Calculated properties

Formula & System & Functional & Remark & Result \\
\hline
fluorinated ($\bar{1}$11) surface of monoclinic HfO$_{2}$ with 18.3 F atoms per nm² & ligand transfer F* + AlCl3 → Cl* + AlFCl2, which hands Cl to a top Hf atom (originally bonded to 5 F and 3 O), in-plane supercell area: 1.31 nm2 & ωB97M-V//r2SCAN+rVV10 & not checked against measurements; other bonds change too; the starting site has a lower form; the surface is metastable, as it has a lower form & reaction energy (from the separated reactants to the separated products) 0.20 eV \\
bare Mo(110) & reaction C6H6 → C6H5* + H* (by C-H scission), 1.12 nm² cell & RPBE//r2SCAN+rVV10 & not checked against measurements & reaction energy (from the separated reactants to the adsorbed products) -0.86 eV \\
breakdown of CCO already adsorbed on ruthenium (10$\bar{1}$5) into CO* and adsorbed C & - & rev-vdW-DF2 & not checked against measurements & reaction energy (each species adsorbed separately) -0.47 eV \\
β-Si$_{3}$N$_{4}$(0001) with 6.0 surface NH$_{2}$ and 6.0 surface NH species per square nanometre & reaction N-SiH2Cl* + N2H4 → N-SiH2(NHNH2)* + HCl (co-reactant's ligand exchange; following N-H* + SiH2Cl2 → N-SiH2Cl* + HCl; the grafted Si is bonded to one NH of the surface), 1.50 nm² simulation cell & RPBE//r2SCAN+rVV10 & not checked against measurements; other bonds change too & reaction energy (from the separated reactants to the separated products) 0.69 eV; reaction energy (from the separated reactants to the adsorbed products, before desorption) 0.11 eV; desorption energy of the gaseous product 0.58 eV \\
a-SiO$_{2}$ slab with 4.1 surface OH per nm² & reaction [CHO2]* + Hf(NMe2)4 → NMe2* + [CHO2]Hf(NMe2)3 (Hf(NMe2)4 = tetrakis(dimethylamido)hafnium) at a full inhibitor layer of HCOOH (bound by HCOOH + OH* → CHO2* + H2O; 4.1 per nm²), less one molecule per cell,, 1.45 nm² periodic slab model & ωB97M-V//r2SCAN+rVV10 & not checked against measurements; one patch of a glass that a learned potential made; the slab has a lower form & reaction energy (from the separated reactants to the adsorbed products) -1.70 eV; reaction energy (from the separated reactants to the separated products) -1.04 eV \\
decomposition of surface-bound N(CH$_{3}$)$_{2}$ to surface-bound CH$_{3}$NCH$_{2}$ and hydrogen adatom on Ir(111) & - & r2SCAN+rVV10//rev-vdW-DF2 & not checked against measurements & reaction energy (each species adsorbed separately) -0.60 eV \\
reaction MoH2Cp2* → MoHCp2* + H* on Mo/N-terminated β-Mo2N(001) & - & optB88-vdW//rev-vdW-DF2 & this method puts whole depositions too far uphill & reaction energy (each species adsorbed separately) 0.29 eV \\
the reaction SiH2SiH2* → 2 SiH2* on Si-terminated Mo3Si(110) & - & RPBE//rev-vdW-DF2 & not checked against measurements & reaction energy (each species adsorbed separately) -0.12 eV \\
the reaction CH3NH* → CH3* + NH* on Si-terminated IrSi(011) (axes b < a < c) & - & rev-vdW-DF2 & not checked against measurements & reaction energy (each species adsorbed separately) 0.33 eV \\
the reaction OH* → H* + O* on Si-terminated tetragonal WSi2(112) & - & RPBE//rev-vdW-DF2 & not checked against measurements; the surface itself rearranges & reaction energy (each species adsorbed separately) 0.07 eV \\
otherwise Cl-covered Si(001)-2×1 & reaction Al(CH3)3(g) → Al(CH3)2* + CH3* (dissociative adsorption) at the two atoms of one dimer (bare Si and bare Si), 2.36 nm² cell & r2SCAN+rVV10 & not checked against measurements & reaction energy (from the separated reactants to the product) -2.95 eV \\
decomposition of surface-bound CH$_{2}$C(O)CHC(C)O to surface-bound CHC(O)CHC(C)O and hydrogen adatom on Rh(211) & - & rev-vdW-DF2 & not checked against measurements & reaction energy (each species adsorbed separately) 0.17 eV \\